{"formula": "atomic Cl adsorbed on 4H-SiC(0001), with one H on each top Si atom", "case": "coverage 1.02 per nm², reacted: HCl (with H from the surface, unbound)", "xc": "RPBE-D3//r2SCAN+rVV10", "remark": "not checked against measurements", "reactive adsorption energy (against half a free Cl2 molecule) [eV]": 0.40}